First-principles data

C7H8As2O2 in Cc by HSE06+D3 → theoretical energy gap 1.57 eV
SrSiTaVO8 in P3, no. 143 by PET-OMat-S (machine-learned potential) → min. optical phonon freq. at Γ (imag. as negative) -40.27 cm-1
BaAg2AlTe4 in I-42m by PBEsol → cell volume per atom 30.4 Å3/atom
Pd7Li3 in C2/m, no. 12 by PBEsol → D_calc 9.178 g/cm^3, average nearest-neighbour interatomic distance 2.656 Å, a 13.71 Å, b-axis length 3.840 Å, lattice constant c 5.351 Å, interaxial angle β in the conventional cell 100.5 degrees
CsCdInCl6 in P312, no. 149 by DD-r2SCANH → theoretical smallest valence-to-conduction band gap at the same k-point 7.078 eV
Cu8SF6 in R-3, no. 148 by PET-MAD-S 1.6+D3(BJ) (machine-learned potential) (remark: doubtful: it relaxed to a cell whose proportions differ from the given one's by over 8%) → min. optical phonon freq. at Γ (imag. as negative) 64.68 cm-1
erbium oxyfluoride in R-3m, no. 166 by LDA (VWN) → net magnetic moment μ 1.00 μ_B/atom
Au2GaGe2 in Cmc2_1, no. 36 by v2-sregTM → electronic density of states near the Fermi level (within about 0.2 eV) 0.281 states/eV per atom
K2SI3Br3 in Fmm2, no. 42, +2.4% biaxial strain in (001), no Poisson relaxation by r²SCAN → strain energy 3.241 meV/atom, avg. in-plane stress (+ = tension) 0.614 GPa
BeZnSeTe in Ima2, no. 46 by r²SCAN → directionally averaged hole effective mass (harmonic mean) 0.304 m0, total energy with respect to the Pmm2-ordered phase 2.601 meV/atom
Cd2Mg5S4Se3 in R3m by PET-OMat-S (machine-learned potential) → min. optical phonon freq. at Γ (imag. as negative) 24.18 cm-1
double perovskite Sr2CrSbO6 in C2/m, no. 12, spiral magnetic structure, 120° turn angle by PBEsol → average nearest-neighbour interatomic distance 2.084 Å
ordered Hf0.5Zr0.5V3Ge2 in Amm2, no. 38, -1.2% (001) biaxial strain by r²SCAN (remark: doubtful: the average over energy may be far from the value at the Fermi level itself, and can even change the other way) → electronic density of states near the Fermi level (within about 0.4 eV) 0.467 states/eV per atom
Ta2Fe3Ni4 in C2/m, no. 12, in the unit cell of V2Fe3Ni4 by r²SCAN → electronic density of states near the Fermi level (within about 0.2 eV) 0.696 states/eV per atom, spin polarization around the Fermi energy -39.45 %, maximum atom-resolved spin moment 2.239 μ_B
ordered Cd0.25Zn0.75Se in I-42m, no. 121 by Stillinger-Weber (force field) → cell volume per atom 23.9 Å3/atom
LaBiIn2O6 in Pmn2_1, no. 31, +0.5% (010) biaxial strain by r²SCAN → median optical transition energy 7.182 eV
RuNi4Si5 in Cmmm, no. 65 by PET-OMat-S (machine-learned potential) (remark: without LO-TO splitting) → maximum zone-center phonon frequency (no LO-TO splitting) 346 cm-1
Sr3PbO4 in Pm-3m, no. 221 by TM → cell volume per atom 17.3 Å3/atom
Si6S5 in C2/m by TM → electronic density of states near the Fermi level (within about 0.4 eV) 0.312 states/eV per atom
Cs2AuIrCl6 in Fm-3m, no. 225 by AM05 → theoretical energy gap 0.00 eV
Sr2CaIrS6 in P2_1/c, no. 14 by PBEsol → electronic density of states near the Fermi level (within about 0.4 eV) 0.623 states/eV per atom, G_VRH 24.11 GPa, isotropic Young's modulus in the Voigt–Reuss–Hill (VRH) scheme 63.27 GPa, Poisson's ratio from the Hill-averaged bulk and shear moduli 0.312, polycrystalline P-wave velocity 4.393 km s⁻¹, isotropic aggregate VS 2.296 km s⁻¹
Sr2CdH6 in I4/mmm, no. 139 by r²SCAN → E_f -0.38 eV per atom
Sr2YO3 in P-3m1, no. 164, ordered P3m1 structure with 17% unlike-atom pairs by HSE06 → theoretical energy gap 0.00 eV
Fe3As in Pm-3n, no. 223 by MACE-MPA-0 (machine-learned potential) → min. optical phonon freq. at Γ (imag. as negative) 75.30 cm-1
C3H20N4S10 in Fmm2, no. 42, under 1 GPa pressure by HSE06+D3(BJ) → theoretical energy gap 2.50 eV
Na4LiI5 in R-3m, -1% biaxial strain in the (11-20) plane by PBEsol → cell volume per atom 31.1 Å3/atom
AgCuAlInTe4 in I-4, no. 82 by MACE-MPA-0 (machine-learned potential) → G_VRH 15.40 GPa, isotropic Young's modulus in the Voigt–Reuss–Hill (VRH) scheme 41.16 GPa, elastic stiffness constant C11 52.64 GPa, elastic stiffness constant C12 36.43 GPa, elastic stiffness constant C13 35.37 GPa, elastic stiffness constant C33 58.51 GPa
Cs2CuNiCl6 in P-3m1 by r²SCAN (remark: doubtful) → net magnetic moment μ 0.30 μ_B/atom
antimony trioxide in P2_1/m, no. 11 by r2SCANh → theoretical smallest valence-to-conduction band gap at the same k-point 3.944 eV; vs lab value: Sb2O3 (orthorhombic, Pccn): optical gap = 3.3 eV
tetragonal CHN, under 4 GPa pressure by rVV10 → electron effective mass m* 1.13 m0
Si2SbTe2Se in Pm, no. 6, in the unit cell of Ge2SbTe2Se by rVV10 → electronic density of states near the Fermi level (within about 0.4 eV) 0.253 states/eV per atom
Hg2ZnSSe2 in Cmc21 by PET-MAD-S 1.6 (machine-learned potential) (remark: without LO-TO splitting) → maximum zone-center phonon frequency (no LO-TO splitting) 297 cm-1